DFT results

r2SCAN+U shifted to the HSE06 gap predicts that BaDy₂CoO₅ (Pnma, No. 62) has a real part of the refractive index for E ∥ a at 589 nm of 2.08, a refractive index along the b axis at 589 nm of 2.04 and a n_c(589 nm) of 2.07.
r2SCAN shifted to the HSE06 gap predicts that Li₂Ca₃NpO₆ (C2/m, No. 12) has a refractive index along the b axis at 589 nm of 1.86, a 589 nm refractive index along an indicatrix axis inclined at 5° to a of 1.87 and a refractive index at 589 nm approximately along c* of 1.91.
r2SCAN shifted to the HSE06 gap gives InAlF₄ (C2/c, No. 15) a RI (589 nm, ⊥ bc plane) of 1.74, a refractive index along the b axis at 589 nm of 1.92 and a n_c(589 nm) of 2.06.
r2SCAN+rVV10 shifted to the HSE06 gap gives C₁₆H₂₄AgKN₄O₁₂ (I4/m, No. 87) an ordinary index n_o at 589 nm (E ⊥ c) of 1.70 and a n_c(589 nm) of 1.83.
r2SCAN shifted to the HSE06 gap predicts that Ca₃Si₈P₁₄ (P2₁/c, No. 14) has a n_c(589 nm) of 3.46, a refractive index along the b axis at 589 nm of 3.60 and a RI (589 nm, ⊥ bc plane) of 3.67.
r2SCAN+U shifted to the HSE06 gap predicts that Sr₃FeScO₆ (R3̄c, No. 167) has an ordinary index n_o at 589 nm (E ⊥ c) of 1.97 and a n_c(589 nm) of 2.09.
r2SCAN shifted to the HSE06 gap gives CaAlAsO (P6₃mc, No. 186) an ordinary index n_o at 589 nm (E ⊥ c) of 2.68 and a n_c(589 nm) of 2.32.
r2SCAN shifted to the HSE06 gap gives K₃NaHf₂S₆ (C2/m, No. 12) a n(589 nm, E ⊥ ab) of 2.29, a refractive index along the b axis at 589 nm of 2.43 and a real part of the refractive index for E ∥ a at 589 nm of 2.44.
r2SCAN shifted to the HSE06 gap predicts that CoAuS₂ (R3̄m, No. 166) has an ordinary index n_o at 589 nm (E ⊥ c) of 3.63 and a n_c(589 nm) of 3.76.
r2SCAN+rVV10 shifted to the HSE06 gap gives NaTlAg₂Cl₆ (R3, No. 146) an ordinary index n_o at 589 nm (E ⊥ c) of 2.13 and a n_c(589 nm) of 2.08.
r2SCAN+rVV10 shifted to the HSE06 gap predicts that CaMgBr₄ (C2/m, No. 12) has a refractive index (589 nm, nearly ⊥ bc plane) of 1.82, a refractive index along the b axis at 589 nm of 1.85 and a refractive index n for 589 nm light polarised at 5° to the c axis of 1.86.
r2SCAN+rVV10 shifted to the HSE06 gap gives CaSb₄Te₇ (P3̄m1, No. 164) an ordinary index n_o at 589 nm (E ⊥ c) of 4.60 and a n_c(589 nm) of 6.79.
r2SCAN+U shifted to the HSE06 gap predicts that BaV₂(P₂O₇)₂ (P1̄, No. 2) has a refractive index at 589 nm in a direction 31° from the b axis of 1.65, a refractive index n for 589 nm light polarised at 28° to the c axis of 1.67 and a 589 nm refractive index along an indicatrix axis inclined at 24° to a of 1.70.
r2SCAN shifted to the HSE06 gap predicts that AgPuF₅ (C2/c, No. 15) has a refractive index along the b axis at 589 nm of 1.72, a refractive index n for 589 nm light polarised at 32° to the c axis of 1.76 and a 589 nm refractive index along an indicatrix axis inclined at 29° to a of 1.87.
r2SCAN+rVV10 shifted to the HSE06 gap gives hexagonal zinc telluride (P6₃mc, No. 186) an ordinary index n_o at 589 nm (E ⊥ c) of 2.95 and a n_c(589 nm) of 2.98. In experiments on ZnTe (cubic, F-43m), the refractive index is 2.99 (at 633 nm). In experiments on ZnTe (cubic, point group -43m, F-43m), the refractive index is 3.06 (single crystal, at 589 nm).
r2SCAN+U+rVV10 shifted to the HSE06 gap gives CsTlFeBr4 (P21/m) a refractive index along the b axis at 589 nm of 1.92, a 589 nm refractive index along an indicatrix axis inclined at 39° to a of 1.94 and a refractive index n for 589 nm light polarised at 17° to the c axis of 1.97.
r2SCAN+rVV10 shifted to the HSE06 gap predicts that C₆H₆N₂OS₂ (P2₁, No. 4) has a refractive index along the b axis at 589 nm of 1.83, a refractive index n for 589 nm light polarised at 49° to the c axis of 1.88 and a 589 nm refractive index along an indicatrix axis inclined at 22° to a of 2.42.
r2SCAN shifted to the HSE06 gap with spin–orbit coupling gives Ba₃Sr₃Bi₂N₂ (P6₃/mmc, No. 194) an ordinary index n_o at 589 nm (E ⊥ c) of 3.40 and a n_c(589 nm) of 3.39.
r2SCAN shifted to the HSE06 gap predicts that LaCu(SO4)2 (P-3m1) has an ordinary index n_o at 589 nm (E ⊥ c) of 1.68 and a n_c(589 nm) of 1.72.
r2SCAN+rVV10 shifted to the HSE06 gap gives CsNaTiS₃ (C2/c, No. 15) a real part of the refractive index for E ∥ a at 589 nm of 2.37, a refractive index along the b axis at 589 nm of 2.44 and a n(589 nm, E ⊥ ab) of 2.79.
r2SCAN shifted to the HSE06 gap with spin–orbit coupling gives XeF₂ (xenon difluoride) (I4/mmm, No. 139) an ordinary index n_o at 589 nm (E ⊥ c) of 1.50 and a n_c(589 nm) of 2.15.
r2SCAN shifted to the HSE06 gap gives KZnPd₂F₈ (P1̄, No. 2) a refractive index n for 589 nm light polarised at 18° to the c axis of 0.99, a 589 nm refractive index along an indicatrix axis inclined at 37° to a of 1.76 and a refractive index at 589 nm in a direction 41° from the b axis of 1.83.
r2SCAN+rVV10 shifted to the HSE06 gap gives K₃TlIn₂Br₆ (C2/m, No. 12) a refractive index along the b axis at 589 nm of 2.00, a 589 nm refractive index along an indicatrix axis inclined at 49° to a of 2.00 and a refractive index n for 589 nm light polarised at 35° to the c axis of 2.01.
r2SCAN shifted to the HSE06 gap predicts that BaAlF₅ (barium pentafluoroaluminate) (C2/c, No. 15) has a 589 nm refractive index along an indicatrix axis inclined at 4° to a of 1.45, a refractive index along the b axis at 589 nm of 1.45 and a refractive index at 589 nm approximately along c* of 1.48.